DFT results

DFT (r2SCAN) gives an O atom (bonded to 3 In and 1 Ga; 3.63 Å from the defect) at an O vacancy (charge +2; the missing O was bonded to 3 In and 1 Ga; nearest metals Ga at 2.1 Å, In at 2.3 Å, In at 2.6 Å, In at 2.6 Å and Ga at 3.3 Å) in low-density a-InGaZnO$_{4}$ (ρ = 5.53 g/cm³) (remark: not checked against measurements; a learned potential made the glass; includes a lasting rearrangement of the glass; without the cell's charged background, about 0.2 eV higher per unit of positive charge; with the core hole its sign may differ) an initial-state O 1s core-level binding energy shift relative to the O average in the defect-free film of 0.10 eV and an O 1s BE shift (initial state only, same atom, defective minus pristine) of 0.19 eV.